Computed values

Within Boltzmann equation in r2SCAN, with S's mass set to 139, VS (P6₃/mmc) (temperature: 300, mass of: S, mass: 139.0) (remark: without scattering by spins) is found to have a κl,b (300 K, BTE, r2SCAN, mass substitution on one element) of 15.59 W m⁻¹ K⁻¹ and a κph ∥ c (300 K, phonon BTE, DFT-r2SCAN, modified mass for one element) of 23.82 W m⁻¹ K⁻¹.
CrSbO₄ (I4₁md) (temperature: 300, mass of: Sb, mass: 180.9) was studied in Boltzmann equation in r2SCAN, with Sb's mass set to 180.9 (remark: without scattering by spins), where its κl,b (300 K, BTE, r2SCAN, mass substitution on one element) equals 32.03 W m⁻¹ K⁻¹ and its κph ∥ c (300 K, phonon BTE, DFT-r2SCAN, modified mass for one element) equals 40.41 W m⁻¹ K⁻¹.
Within Boltzmann equation in r2SCAN, with C's mass set to 1, Zr3PtC (Cmcm) (temperature: 300, mass of: C, mass: 1.0) (remark: without scattering by electrons; metallic, and in good metals electrons carry most of the heat; the lattice part leaves out scattering by electrons, so may be too high) is found to have a κl,b (300 K, BTE, r2SCAN, mass substitution on one element) of 4.35 W m⁻¹ K⁻¹ and a κph ∥ c (300 K, phonon BTE, DFT-r2SCAN, modified mass for one element) of 5.63 W m⁻¹ K⁻¹.
WYN₂ (Pnma) (temperature: 300, mass of: W, mass: 96.0) was studied in Boltzmann equation in r2SCAN, with W's mass set to 96 (remark: without scattering by electrons; metallic, and in good metals electrons carry most of the heat; the lattice part leaves out scattering by electrons, so may be too high), where its κl,b (300 K, BTE, r2SCAN, mass substitution on one element) equals 35.83 W m⁻¹ K⁻¹ and its κph ∥ c (300 K, phonon BTE, DFT-r2SCAN, modified mass for one element) equals 21.42 W m⁻¹ K⁻¹.